DFT results

Crystal & System & Theory & net potential-energy increase ΔE$_{p}$ after 10.26 fs [eV] & net potential-energy increase ΔE$_{p}$ after 23.04 fs [eV] & net potential-energy increase ΔE$_{p}$ after 39.4 fs [eV] & net potential-energy increase ΔE$_{p}$ after 57.49 fs [eV] & net potential-energy increase ΔE$_{p}$ after 85.31 fs [eV] \\
\hline
hydrogen-terminated silicon (111) surface (one H per topmost atom) after replacing 7.8 hydrogen atoms per square nanometer with chlorine & recoil ejection of Cl from the surface, 1.15 nm² slab at 0 K, outermost Cl with 1 bond to substrate Si, launched at 4.972 eV along the outward normal, single run & r2SCAN molecular dynamics & 1.01 & 2.24 & 3.26 & 3.95 & 4.28 \\